DFT results

PET-MAD-S 1.6 (machine-learned potential) predicts that neutral selenium on the platinum site (Se_Pt) in TaPtSe4 (space group P-3m1) (24-site supercell, all Δμ = 0 relative to the elemental phases) (remark: doubtful: it includes the strain energy of another functional's geometry) has a formation energy of 2.23 eV.

PET-MAD-S 1.6 (machine-learned potential) gives a neutral nitrogen-site vacancy (V_N) in tungsten mononitride (WN) (space group P63mc) (nitrogen-rich, 36 atoms/cell) a formation energy of 1.75 eV.

DFT-r2SCAN gives a neutral tantalum-site vacancy (V_Ta) (site 2 of 2) in Ta4NbN5 (space group P-6m2) (40-site supercell, all Δμ = 0 relative to the elemental phases) a formation energy of 3.84 eV.

DFT-r2SCAN predicts that neutral molybdenum on the selenium site (Mo_Se) (next to 3 Mo) in WMoS2Se2 (space group P3m1) (-1.5% biaxial (0001) strain, 24-atom supercell, elemental reference states) (remark: doubtful: it includes the strain energy of another functional's geometry) has a formation energy of 4.33 eV.

PBE+D3(BJ) predicts that neutral interstitial tin (Sn_i) in SnMgO2 (space group P21/m) (32-site supercell, all Δμ = 0 relative to the elemental phases) (remark: doubtful: it includes the strain energy of another functional's geometry) has a formation energy of 2.17 eV.

DFT-r2SCAN predicts that the neutral boron interstitial (B_i) in Be5Zr (space group P6/mmm) (zirconium-rich, 54 atoms/cell) has a formation energy of 2.38 eV.

r2SCAN+D3(BJ) gives the neutral oxygen interstitial (O_i) in zinc monoselenide (ZnSe) (space group I-4m2) ((001) biaxial strain ε = +1.2%, 32-atom cell, Se-rich limit) (remark: doubtful: it includes the strain energy of another functional's geometry) a formation energy of 0.17 eV.

SevenNet-0 (machine-learned potential) predicts that a neutral O vacancy (4-fold site) in Zr3TiO8 (space group I-42m) (24-atom cell, from the pure elements) has a formation energy of 5.51 eV.

DFT-PBE predicts that a neutral K vacancy in K2TaNbO6 (space group Fm-3m) (30-atom cell, from the pure elements) (remark: doubtful: it includes the strain energy of another functional's geometry) has a formation energy of 4.29 eV.

PET-OMat-S (machine-learned potential) gives a neutral nitrogen-site vacancy (V_N) in TaNbN (space group P3m1) (27-site supercell, all Δμ = 0 relative to the elemental phases) a formation energy of 2.50 eV.

DFT-r2SCAN gives a neutral silicon-site vacancy (V_Si) (next to 2 Co and 2 Ni) in Co3NiSi8 (space group Cmmm) (24-site supercell, all Δμ = 0 relative to the elemental phases) a formation energy of 2.54 eV.

DFT-PBE predicts that a neutral platinum-site vacancy (V_Pt) in L12 Pd3Pt (space group Pm-3m) (platinum-rich, 32 atoms/cell) has a formation energy of 1.31 eV.

MACE-MPA-0 (machine-learned potential) gives a neutral sulfur-site vacancy (V_S) (next to 3 Nb) in NbMoS4 (space group P-6m2) (24-site supercell, all Δμ = 0 relative to the elemental phases) (remark: doubtful: it includes the strain energy of another functional's geometry) a formation energy of 2.14 eV.

SevenNet-l3i5 (machine-learned potential) predicts that neutral lead on the palladium site (Pb_Pd) (5-fold site) in PbPd2As2 (space group P4/nmm) (30-site supercell, all Δμ = 0 relative to the elemental phases) (remark: doubtful: it relaxed to a cell whose proportions differ from the given one's by over 8%) has a formation energy of 1.23 eV.

PBE+D3(BJ) predicts that neutral interstitial gallium (Ga_i) in In3GaTe2Se2 (space group P3m1) (32-site supercell, all Δμ = 0 relative to the elemental phases) has a formation energy of 1.02 eV.

DFT-PBEsol predicts that a neutral fluorine-site vacancy (V_F) in Rb3KH2F2 (space group I4/mmm) (32-site supercell, all Δμ = 0 relative to the elemental phases) has a formation energy of 6.00 eV.

MACE-MPA-0 (machine-learned potential) gives a neutral Ir interstitial in anatase IrO2 (space group I41/amd) (30-atom cell, O-rich) a formation energy of 5.60 eV.

MACE-MPA-0+D3(BJ) (machine-learned potential) gives neutral hafnium on the titanium site (Hf_Ti) (site 1 of 2) in HfTi2ZrS8 (space group P2/m) (24-site supercell, all Δμ = 0 relative to the elemental phases) a formation energy of -0.88 eV.

MACE-MPA-0+D3(BJ) (machine-learned potential) predicts that the neutral copper interstitial (Cu_i) in W2S3Te (space group P3m1) (24-site supercell, all Δμ = 0 relative to the elemental phases) has a formation energy of 0.84 eV.

MACE-MPA-0 (machine-learned potential) predicts that a neutral oxygen-site vacancy (V_O) (next to 1 Cd and 3 Zn) in MgCdZn4O6 (space group Pmm2) (24-site supercell, all Δμ = 0 relative to the elemental phases) has a formation energy of 3.79 eV.

LAK gives a neutral tellurium-site vacancy (V_Te) (site 5 of 9) in a sheet of Bi5SbTe9 (30-site supercell, all Δμ = 0 relative to the elemental phases) (remark: doubtful: it includes the strain energy of another functional's geometry) a formation energy of 1.20 eV.

DFT-PBEsol predicts that a neutral N vacancy (next to 1 Al and 3 In) in AlInN2 (space group R3m) (28-atom cell, from the pure elements) has a formation energy of 1.82 eV.

r2SCAN+D3(BJ)-ATM gives a neutral Te vacancy (next to 3 Cd and 1 Mg) in CdMgTe2 (space group P3m1) (36-atom cell, from the pure elements) (remark: doubtful: it includes the strain energy of another functional's geometry) a formation energy of 3.08 eV.

rev-vdW-DF2 gives neutral molybdenum on the sulfur site (Mo_S) (next to 3 Mo) in TiMoS4 (space group P-6m2) (24-site supercell, all Δμ = 0 relative to the elemental phases) a formation energy of 3.76 eV.